{"formula": "PuSi2", "sg": "P6/mmm", "xc": "DFT (r2SCAN)", "size of the spin moment per plutonium atom with spin-orbit interaction included [Bohr magnetons]": 4.70}
{"formula": "magnesium manganese telluride MgMn3Te4", "sg": "#115", "xc": "r2SCAN+rVV10", "size of the spin moment per manganese atom with spin-orbit interaction included [Bohr magnetons]": 4.34}
{"formula": "Fe4Rh3Pt", "sg": "Pmma", "xc": "DFT (r2SCAN)", "size of the spin moment per iron atom with spin-orbit interaction included [Bohr magnetons]": 3.41, "size of the spin moment per platinum atom with spin-orbit interaction included [Bohr magnetons]": 0.50, "net spin magnetic moment including spin–orbit interaction [μB per formula unit]": 16.93}
{"formula": "rubidium iridium oxide Rb4IrO5", "sg": "#79", "xc": "DFT (r2SCAN)", "size of the spin moment per iridium atom with spin-orbit interaction included [Bohr magnetons]": 0.97, "size of the spin moment per oxygen atom with spin-orbit interaction included [Bohr magnetons]": 0.23}
{"formula": "actinium cobalt protactinium oxide AcCo2PaO6", "sg": "#148", "xc": "r2SCAN+U", "size of the spin moment per cobalt atom with spin-orbit interaction included [Bohr magnetons]": 2.56, "net spin magnetic moment including spin–orbit interaction [μB per formula unit]": 5.99}
{"formula": "manganese indium hafnium oxide MnIn2HfO6", "sg": "#146", "xc": "r2SCAN+U", "size of the spin moment per manganese atom with spin-orbit interaction included [Bohr magnetons]": 4.21}
{"formula": "lithium calcium plutonium oxide LiCa2PuO6", "sg": "#14", "xc": "DFT (r2SCAN)", "size of the spin moment per plutonium atom with spin-orbit interaction included [Bohr magnetons]": 1.06, "net spin magnetic moment including spin–orbit interaction [μB per formula unit]": 0.97}
{"formula": "Cr5MnIr6", "sg": "Immm", "xc": "DFT (r2SCAN)", "size of the spin moment per chromium atom with spin-orbit interaction included [Bohr magnetons]": 2.62, "size of the spin moment per manganese atom with spin-orbit interaction included [Bohr magnetons]": 3.43}
{"formula": "lanthanum uranium zirconium nitride La3UZr2N6", "sg": "#12", "xc": "DFT (r2SCAN)", "size of the spin moment per uranium atom with spin-orbit interaction included [Bohr magnetons]": 0.58}
{"formula": "potassium uranium selenide K3USe4", "sg": "#13", "xc": "r2SCAN+rVV10", "size of the spin moment per uranium atom with spin-orbit interaction included [Bohr magnetons]": 1.21}
{"formula": "RbAgPu2Te4", "sg": "Cmcm", "xc": "r2SCAN+rVV10", "size of the spin moment per plutonium atom with spin-orbit interaction included [Bohr magnetons]": 4.81}
{"formula": "Ta-Cr-Mn-Ga compound TaCrMnGa", "sg": "#216", "xc": "DFT (r2SCAN)", "size of the spin moment per tantalum atom with spin-orbit interaction included [Bohr magnetons]": 0.40, "size of the spin moment per chromium atom with spin-orbit interaction included [Bohr magnetons]": 2.45, "size of the spin moment per manganese atom with spin-orbit interaction included [Bohr magnetons]": 1.00, "net spin magnetic moment including spin–orbit interaction [μB per formula unit]": 3.00}